DFT results

With r2SCAN+U, we obtain for V2WO6 (P42/mnm) a formation energy per atom of -2.42 eV/atom. With r²SCAN, we obtain for RbNaCdTe2 (I-4m2) a formation energy per atom of -0.97 eV/atom. Calculations on Cs₃Ag₂AuSb₂ (cesium silver gold antimonide) (C2/m) with r²SCAN yield a formation energy per atom of -0.49 eV/atom. With r2SCAN+rVV10, we obtain for Ti₂Te₂Se (R3̄m) a formation energy per atom of -0.96 eV/atom. With r²SCAN, we obtain for the Tm-Mg-Tl-Pb compound TmMg₃TlPb₃ (R3̄m) a formation energy per atom of -0.19 eV/atom. Calculations on Li₉Mn₂N₈ (lithium manganese nitride) (Pmm2) with GGA-PBE yield a formation energy per atom of -0.40 eV/atom. With r²SCAN, we obtain for Ag₃Pb(PO₄)₂ (C2/m) a formation energy per atom of -1.51 eV/atom. Calculations on the Sc-Ag-Sn compound ScAgSn (F4̄3m) (spin-restricted) with r²SCAN yield a formation energy per atom of -0.48 eV/atom. Calculations on MgFe₂F₆ (magnesium iron fluoride) (C2/m) with r2SCAN+U yield a formation energy per atom of -2.97 eV/atom. Calculations on Na₃LaAl₂P₄ (sodium lanthanum aluminum phosphide) (Cm) with r²SCAN yield a formation energy per atom of -0.85 eV/atom. Calculations on Bi₅Br₉F₆ (P31m) with GGA-PBE yield a formation energy per atom of -1.39 eV/atom. Calculations on Cs₃CoO₃I (P2₁) with r2SCAN+U+rVV10 yield a formation energy per atom of -1.42 eV/atom. Calculations on thallium fluoride (Fm3̄m) (spin-restricted) with r2SCAN+U yield a formation energy per atom of -1.83 eV/atom. Experimentally, TlF (NaCl type, Fm-3m) has a formation enthalpy of -326 kJ/mol. Calculations on nickel chloride (Fd3̄m) with r2SCAN+rVV10 yield a formation energy per atom of -1.13 eV/atom. In experiments on NiCl2 (R-3m), the formation enthalpy is -305.33 kJ/mol (298.15 K). With r²SCAN, we obtain for the Nb-Ni-Cd-Sn compound Nb₂Ni₃CdSn₃ (I4̄m2) a formation energy per atom of -0.23 eV/atom. Calculations on Ti2MnFeCo4 (P4/mmm) with r²SCAN yield a formation energy per atom of -0.35 eV/atom.